Calculated properties

- Ag4Si5O12 (space group I-4): DFT-r2SCAN net spin moment 0.0 μB per atom